First-principles data

Hg3Zn2Te5 in R3m, No. 160
functional: HISS
electron band mass: 0.06 m_0

alpha′-Ag3In, magnesium substituting for indium, 1 of 8 replaced
functional: BEEF-vdW
density of electronic states g(E) within roughly 0.4 eV on either side of the Fermi level: 0.331 states/eV per atom

Pd2Ga2Al(11-20) surface in P-3m1, No. 164, 8.4 Å thick film
functional: PET-OMat-S (machine-learned potential)
surface energy γ: 1.01 J m⁻²

enargite-type Cu3SbS4, sodium substituting for antimony, 1 of 4 replaced
functional: r2SCAN meta-GGA
cell parameter a: 7.558 Å
unit-cell edge length b: 6.526 Å
unit-cell edge length c: 6.262 Å
mean distance between the dopant and its 4 nearest neighbours: 2.705 Å
relative change in volume per atom: -0.232 %